DFT results

PBE+D3(BJ) predicts that Ti₂NbSnS₈ [P1̄] has a mixing energy relative to TiSnS₄ and TiNbS₄ in the C2/m structure of 31.86 meV/atom.